{"formula": "gas-phase ion-pair formation e⁻ + SnMe2(vinyl) → SnMe2⁺ + C2H3⁻ + e⁻", "xc": "CCSD(T)//ωB97X-D3(BJ)", "remark": "not checked against measurements", "thermodynamic threshold energy at 0 K [eV]": 9.11}
{"formula": "the gas-phase ion-pair formation e⁻ + PtCl2(CO)2 → PtCl2(CO)⁻ + CO⁺ + e⁻", "xc": "r2SCAN-D4//ωB97X-D3(BJ)", "remark": "not checked against measurements", "thermodynamic threshold energy at 0 K [eV]": 12.64}
{"formula": "loss of F⁻ from ZnFI on gas-phase electron attachment to leave neutral ZnI", "xc": "B2GP-PLYP-D3(BJ)//ωB97X-D3(BJ)", "remark": "not checked against measurements", "thermodynamic threshold energy at 0 K [eV]": 1.70}
{"formula": "appearance of Cl⁺ from gaseous GeOCl2 under electron impact (co-products: GeOCl + 2 e⁻)", "xc": "r2SCAN-D4//ωB97X-D3(BJ)", "remark": "not checked against measurements", "thermodynamic threshold energy at 0 K [eV]": 16.30}
{"formula": "gas-phase ion-pair formation e⁻ + GaH2(NMe2) → GaH2⁺ + NMe2⁻ + e⁻", "xc": "r2SCAN-D4//ωB97X-D3(BJ)", "remark": "not checked against measurements", "thermodynamic threshold energy at 0 K [eV]": 9.98}
{"formula": "H atom elimination upon electron attachment to isolated BH3(OH2) yielding BH2(OH2)⁻ as fragments held weakly together", "xc": "r2SCAN-D4//ωB97X-D3(BJ)", "remark": "not checked against measurements", "thermodynamic threshold energy at 0 K [eV]": 0.77}
{"formula": "the gas-phase ion-pair formation e⁻ + AuMe(NH3) → Au(NH3)⁺ + CH3⁻ + e⁻", "xc": "CCSD(T)//ωB97X-D3(BJ)", "remark": "not checked against measurements", "thermodynamic threshold energy at 0 K [eV]": 10.12}
{"formula": "gas-phase dissociative electron attachment e⁻ + Ga(allyl)Me → GaMe + allyl⁻", "xc": "r2SCAN-D4//ωB97X-D3(BJ)", "remark": "not checked against measurements", "thermodynamic threshold energy at 0 K [eV]": 0.46}
{"formula": "the gas-phase dissociative ionization e⁻ + CF3C≡CF → CF3 + C2F⁺ + 2 e⁻", "case": "parent molecule: tetrafluoropropyne", "xc": "PBE0-D3(BJ)//ωB97X-D3(BJ)", "thermodynamic threshold energy at 0 K [eV]": 16.34}
{"formula": "the gas-phase dissociative electron attachment e⁻ + SiFClI → SiFI⁻ + Cl", "xc": "ωB97M-V//ωB97X-D3(BJ)", "remark": "not checked against measurements", "thermodynamic threshold energy at 0 K [eV]": 1.65}
{"formula": "appearance of Cl⁺ from gaseous SOCl2 under electron impact (co-products: SOCl + 2 e⁻)", "xc": "r2SCAN-D4//ωB97X-D3(BJ)", "remark": "not checked against measurements", "thermodynamic threshold energy at 0 K [eV]": 15.27}
{"formula": "gas-phase ion-pair process e⁻ + Ir(NH2)3 → Ir(NH2)2⁺ + NH2⁻ + e⁻", "xc": "CCSD(T)//ωB97X-D3(BJ)", "remark": "not checked against measurements; a ground state's spin is unsure", "thermodynamic threshold energy at 0 K [eV]": 10.72}
{"formula": "electron-induced heterolytic dissociation (CF3CO)2O → CF3CO2⁻ + CF3CO⁺ in the gas phase", "case": "parent molecule: trifluoroacetic anhydride", "xc": "PBE0-D3(BJ)//ωB97X-D3(BJ)", "remark": "not checked against measurements", "thermodynamic threshold energy at 0 K [eV]": 8.21}
{"formula": "gas-phase ion-pair formation e⁻ + InMe(dmp) → InMe⁻ + dmp⁺ (rearranged) + e⁻", "case": "dmp: 3-dimethylaminopropyl", "xc": "B2GP-PLYP-D3(BJ)//ωB97X-D3(BJ)", "remark": "not checked against measurements", "thermodynamic threshold energy at 0 K [eV]": 6.32}
{"formula": "gas-phase ion-pair formation e⁻ + Zr(NEtMe)3 → Zr(NEtMe)2⁺ (rearranged) + NEtMe⁻ + e⁻", "xc": "ωB97M-V//ωB97X-D3(BJ)", "remark": "not checked against measurements", "thermodynamic threshold energy at 0 K [eV]": 8.29}
{"formula": "gas-phase dissociative ionization e⁻ + Mg(OH)(OMe) → Mg(OH)⁺ + OCH3 + 2 e⁻", "xc": "CCSD(T)//ωB97X-D3(BJ)", "remark": "not checked against measurements", "thermodynamic threshold energy at 0 K [eV]": 11.55}